DFT results

Calculations on the 19 non-hydroxyl O atoms (those within 4 Å of the defect) at an O vacancy holding two H (charge +2; as one H on metal and a hydroxyl; the missing O was bonded to 1 Ga and 3 Zn; nearest metals Ga at 1.7 Å, Zn at 2.1 Å, Zn at 2.1 Å, Zn at 2.3 Å and Zn at 3.4 Å) in amorphous gallium-zinc oxide (1:5 Ga:Zn) with r²SCAN (remark: not checked against measurements; a learned potential made the glass; without the cell's charged background, about 0.2 eV higher per unit of positive charge) yield an average initial-state O 1s core-level binding energy shift relative to the same atoms in the defect-free structure of 0.18 eV. With r²SCAN+rVV10//rev-vdW-DF2, we obtain for the elementary step C2H4* + O* → CH2CH* + OH* on Ir(100) (remark: not checked against measurements) a ΔE_rxn (species adsorbed separately) of -0.58 eV. With r²SCAN+rVV10 on rescaled rev-vdW-DF2 geometries, we obtain for inward diffusion of O at the Rh(111) surface (the most weakly bound atom of an adsorbed layer of 5.3 O atoms/nm² (3 per cell), with the others left on the surface, from its most stable site up to 2.15 Å deep to that 2.15 to 4.3 Å deep) (remark: not checked against measurements; the slab may have a lower magnetic state; not the effective barrier, as the route passes a lower minimum that would trap the atom) an E_TS − E_IS without zero-point energy of 2.54 eV. Calculations on ZrCl4 on hydroxylated α-Al2O3(1-102) (4.1 terminal OH, 4.1 bridging OH per nm²) (undissociated, 0.82 molecules/nm²) with r²SCAN+rVV10 (remark: a bond of the surface opens) yield a min. d(Cl–Al), adsorbate Cl to surface Al of 2.29 Å, a min. d(Zr–O), adsorbate Zr to surface O of 2.19 Å, a smallest H-acceptor separation among surface-donated O-H···Cl hydrogen bonds of 2.26 Å and a largest Δd(Zr-Cl) on adsorption of 0.300 Å. With r²SCAN on HSE06 geometries, we obtain for the Sr_Zr–Ta_Zr center in monoclinic ZrO2 (P21/c, #14) (charge -2, spin 1/2, about C1 symmetry, nucleus: O with 1 Ta at 1.95 Å, 1 Zr at 1.98 Å and 1 Sr at 2.29 Å, 1.95 Å from the atom with the most spin) a quadrupolar coupling constant χ of oxygen-17 of 2.38 MHz and a net unpaired spin inside the atomic Voronoi polyhedron of 0.011 electrons. Calculations on the band of the bend of OH bonded to Si (mixed with the Si-O stretch of OH bonded to Si; motion of the slab's own bonds; the higher in wavenumber of 2 such; one mode per cell) at the reacting site after the step O-HfCl3* + H2O2 → O-HfCl2(OOH)* + HCl (earlier: HfCl4 binds at O-H and loses Cl as HCl) on hydroxylated α-cristobalite SiO2(101) (single silanols, 4.9 OH/nm²) (cell area 1.6 nm²) with HSE06-D3(BJ) (remark: not checked against measurements; the product may have lower forms) yield an infrared band strength per cell for out-of-plane polarisation of 3.7 km/mol. Calculations on Ni substituting for Si at the (114)[1-10] symmetric tilt grain boundary in C11b WSi2 (one solute atom per 0.82 nm²) with r²SCAN (remark: not checked against measurements; the fracture surfaces are metastable) yield a free-surface minus interface segregation energy per solute atom (Rice-Wang, negative = embrittling), with the solute at its as-cleaved surface site of 1.62 eV, a segregation-induced change in ideal work of fracture per unit area, solute staying at its as-cleaved site of 0.32 J/m2 and a solute segregation energy to the free surface of WSi2, substitutional bulk reference, no migration to another surface site after cleavage (negative favours segregation) of -0.36 eV. Calculations on Rh solute atom at an Os lattice site near the I2 SF on (0001) of Os (P63/mmc, #194) with r²SCAN yield a Q_Bader(Rh), site nearest the fault plane of -0.12 e, a nearest-neighbour distance of Rh at the site closest to the fault plane of 2.687 Å, a Bader charge of Rh far from the fault of -0.12 e, a nearest-neighbor distance of Rh far from the fault of 2.684 Å and a relaxation volume at a bulk-like site far from the fault plane of -0.3 Å^3. With transition-state theory with Eckart tunneling on PBE0-D3(BJ)//ωB97X-D3(BJ), we obtain for the gas-phase abstraction by NH2 from Cu(N,N'-dimethylacetamidinate), giving Cu(CH3NC(CH2)NCH3) + NH3 (Me-amd: N,N'-dimethylacetamidinate) (remark: not checked against measurements; overstated, as the saddle lies below the reactants; the pair may be trapped as a complex) a log₁₀ of the rate coefficient in cm³ molecule⁻¹ s⁻¹ at 100 °C in the high-pressure limit of -12.1, a log₁₀ of the rate coefficient in cm³ molecule⁻¹ s⁻¹ at 200 °C in the high-pressure limit of -12.7, a log₁₀ of the rate coefficient in cm³ molecule⁻¹ s⁻¹ at 300 °C in the high-pressure limit of -13.0 and a log₁₀ of the rate coefficient in cm³ molecule⁻¹ s⁻¹ at 400 °C in the high-pressure limit of -13.2. Calculations on the reaction Si(CH3)2(N(CH3)2)* → Si(CH3)(N(CH3)2)* + CH3* on W(110) with rev-vdW-DF2 (remark: this method missed its lab check) yield a forward activation barrier from the adsorbed reactant of 0.56 eV. With r²SCAN, we obtain for an O atom (of a hydroxyl; neighbours Zn at 1.99 Å (which has 4 O), Zn at 2.07 Å (4 O), In at 2.17 Å (5 O); H at 1.022 Å; 1.02 Å from the defect) at interstitial H (charge +1; as a hydroxyl; nearest metals Zn at 2.4 Å, Zn at 2.5 Å, Zn at 2.5 Å, Zn at 2.6 Å and In at 2.7 Å) in amorphous In-Zn oxide (In:Zn = 1:5) (remark: not checked against measurements; a learned potential made the glass; without the cell's charged background, about 0.2 eV higher per unit of positive charge; with the core hole its sign may differ) an initial-state O 1s core-level binding energy shift relative to the O average in the defect-free film of 0.78 eV and an O 1s binding energy shift in the initial-state approximation, relative to the same atom without the defect of 0.78 eV. Calculations on a shorted capacitor of wurtzite Al0.67Sc0.33N (0001) between Pt(111) electrodes (8 cation planes thick, ordered alloy with zigzag chains of the rarer cation, fcc Pt strained to fit the film, abrupt single-domain model, with Ta in place of the metal of the electrode's first plane at its top interface, polarized toward the top interface) with LDA on r²SCAN+rVV10 geometries (remark: the same calculation in HSE06 missed its lab check; an electrode reconstructed) yield an n-type SBH (polarization away from the interface) of 1.53 eV, a Schottky barrier for electrons Φ_Bn (P toward the contact) of 1.45 eV, a hole Schottky barrier height with polarization pointing away from the interface of 1.23 eV and a p-type SBH (polarization into the interface) of 1.31 eV. Calculations on the reaction Hf(cyclo[CCHCHCHCH])(Cp)* → Hf(Cp)* + cyclo[CCHCHCHCH]* on Hf/N-terminated HfN(100) with optB88-vdW//rev-vdW-DF2 (remark: the same calculation in rev-vdW-DF2 missed its lab check; DFT didn't follow the whole path) yield a forward activation barrier from the adsorbed reactant of 1.64 eV. Calculations on a 3-atom W cluster on bare Ge(100), with buckled dimers (p(2×2)) (lowest form found, including any reaction with the surface) with r²SCAN+rVV10 (remark: this method missed its lab check; may include a change of the surface itself; an atom lies within the surface; it reacts with the surface, and a lower structure may well be missing) yield a binding energy per atom relative to isolated adatoms (positive = bound) of 0.16 eV. With LC-ωPBE, we obtain for a dangling bond of N3≡Si• type near the GaN(1-100)/Si3N4 interface (5.0 Å into the amorphous Si3N4 from interface 2, total charge 0, reaction: Si• + H2 → Si-H + H) (remark: one path at one site in one model; the bonds that change differ from those named; an end point may not be fully relaxed; not checked against measurements) an E(separated products) − E(separated reactants) of 0.65 eV. With r²SCAN on HSE06 geometries, we obtain for Sc on Hf's site in HfZrO4 (Pc) (polar orthorhombic phase, Hf and Zr in alternate (001) planes, charge 0, spin 1/2, about C1 symmetry) (remark: a lower, rearranged state exists) a N↑ − N↓ summed over all Hf atoms of -0.01 electrons, a N↑ − N↓ summed over all O atoms of 1.04 electrons, a N↑ − N↓ summed over all Sc atoms of -0.01 electrons and a N↑ − N↓ summed over all Zr atoms of -0.02 electrons. Calculations on polar o-Hf0.75Zr0.25O2 with 12.5% of the cations replaced by Gd and 3.12% of the O sites left vacant as compensation (stress-free, single Hf21Zr7Gd4O62 special quasirandom structure, collective polarization reversal through the nonpolar tetragonal intermediate) with GGA-PBEsol (remark: not checked against measurements) yield an activation barrier for ferroelectric switching of 36.7 meV per formula unit, an energy of the switched state referenced to the as-built state, dopants staying on the same sites of 34.1 meV per formula unit and a half of the polarisation reversal 2P_s along the c-axis of 37.1 μC/cm2. With GGA-PBEsol, we obtain for a 3-atom magnesium cluster supported on β-Si3N4(10-10) bearing 4.5 NH2 and 4.5 NH per square nanometre (without surface reaction) (remark: the same calculation in r2SCAN+rVV10 missed its lab check; the flat form isn't level) a relative energy of the upright or heaped isomer with respect to the flat-lying isomer of 0.15 eV. Calculations on an In atom (bonded to 6 O; to 5 O without the defect; 3.99 Å from the defect) at an O vacancy holding two H (charge 0; as two H on metals; the missing O was bonded to 4 In; nearest metals In at 2.1 Å, In at 2.2 Å, In at 2.5 Å, In at 2.5 Å and Ga at 3.6 Å) in amorphous In-Ga-Zn-O (In:Ga:Zn = 3:1:2) with r²SCAN (remark: such values missed their lab check, which had only other elements; a learned potential made the glass) yield a ¹¹⁵In nuclear quadrupole coupling constant (C_Q) of -374 MHz and an asymmetry parameter of the nuclear quadrupole interaction of 0.39. With r²SCAN+rVV10 on rescaled rev-vdW-DF2 geometries, we obtain for zirconium substituting for a single nickel atom 4.4 Å beneath the nickel-terminated (100) surface of delta-Ni2Si (b < a < c setting) (remark: the same calculation in rev-vdW-DF2 missed its lab check on pure metals; the clean slab may be magnetic) a Zr_Ni defect formation energy (μ_Zr from solid Zr, μ_Ni from ferromagnetic bulk Ni) of 0.82 eV. With ωB97X-D3(BJ), we obtain for the transition state of the gas-phase abstraction Ru(MeCp)2 + NH2 → Ru(cyclo[C(CH2)CHCHCHCH])(MeCp) + NH3 (doublet-state reaction) a length of the C-H bond being cleaved of 1.29 Å, a Mayer bond order of the breaking C–H bond of 0.60, a r(N–H) for the bond being formed of 1.30 Å and a Mayer's bond order for the nascent nitrogen-hydrogen bond of 0.48. Calculations on C trapped at a vacancy of N in NbN (P-6m2) (C next to 6 Nb and 2 N) with r²SCAN+rVV10 on rescaled r²SCAN geometries (remark: not checked against measurements) yield an interstitial C–vacancy binding energy without zero-point correction (positive = attractive) of 8.14 eV and an E_b(C–vacancy) for interstitial C (positive = bound, incl. r²SCAN ZPE) of 8.17 eV. With harmonic transition-state theory on rev-vdW-DF2, we obtain for PF(ads) → F(ads) + P(ads) on the Mo/Si-terminated (110) surface of the tetragonal phase of MoSi2 (remark: this method missed its lab check on barriers; the saddle is mainly another motion than the bond's breaking) a log₁₀ of the forward rate constant k_f (s⁻¹) at 200 °C of 10.4, a log₁₀ of the forward rate constant k_f (s⁻¹) at 300 °C of 10.8, a log₁₀ of the forward rate constant k_f (s⁻¹) at 400 °C of 11.0 and a 300 °C reverse rate constant per site at unit coverages, log10(k/s⁻¹) of -0.8. Calculations on Ruddlesden-Popper Sr4Hf3O10 ((001) film at -2% biaxial strain, space group P21/c, the ideal Ruddlesden-Popper cell's axes a ≤ b, single domain at 0 K and fixed strain) with GGA-PBEsol (remark: not checked against measurements; the Ruddlesden-Popper cell can't hold tilts that may lower it) yield a large-signal out-of-plane permittivity over ±1 MV/cm of 19.9, an out-of-plane polarization change ΔP_⊥ under an applied field of 1 MV/cm of 1.67 μC/cm2 and an out-of-plane W_st at 1 MV/cm of 0.84 J/cm³.